With hybrid DFT (HSE06), we obtain for a C atom (bonded to 4 Si at 1.88 to 1.98 Å; 2.3 Å from the defect's centre; 1.2 Å into the 4H-SiC from the interface at the Si face (0001) of 4H-SiC) at interstitial H (charge -1; 2.5 Å into the 4H-SiC from the interface at the Si face (0001) of 4H-SiC) in a stack of 4H-SiC with a nitrided SiO₂ dielectric on its polar faces (remark: one small model of the interface) a C IAO charge (ground state) of -1.04 e.